Computed values

NaAg₂OsBr₈ (P2/m) was studied in r2SCAN+rVV10, where its NN Os–Br separation equals 2.48 Å, its NN Ag–Br separation equals 2.67 Å and its NN Na–Br separation equals 2.87 Å.
Within r²SCAN, Hf₂CuP (P2₁/m) is found to have a NN Cu–P separation of 2.32 Å and a NN Hf–P separation of 2.67 Å.
Within r²SCAN, Y₂CuAu₃ (P4mm) is found to have a NN Y–Au separation of 2.87 Å, a NN Cu–Au separation of 2.91 Å and a NN Y–Cu separation of 2.91 Å.
BaPd₂SbP (I4/mmm) was studied in r²SCAN, where its NN Pd–P separation equals 2.47 Å, its NN Pd–Sb separation equals 2.74 Å and its NN Ba–P separation equals 3.37 Å.